compound	system	theory	remark	result
SiO2(0001) (α-quartz, bare, siloxane termination)	reaction SiH(NMe2)3 → SiH(NMe2)2* + NMe2* (dissociative adsorption), 1.44 nm² cell	r2SCAN+rVV10	this method missed its lab check on barriers; may be largely strain	energy barrier relative to the adsorbed reactants 3.58 eV; relative energy of the TS (separated reactants = 0) 3.09 eV; overall energy barrier (largest rise from any state to a subsequent one) 3.58 eV
bare Si(100), with buckled dimers (p(2×2))	etch step CF3I(g) → CF3 (on 1 Si) + I (on 1 Si) (CF3I breaking its C-I bond), 1.18 nm² cell	r2SCAN+rVV10	not checked against measurements	activation barrier relative to the adsorbed reactants 0.32 eV; relative TS energy (separated reactants = 0) -0.40 eV; reverse activation barrier 3.02 eV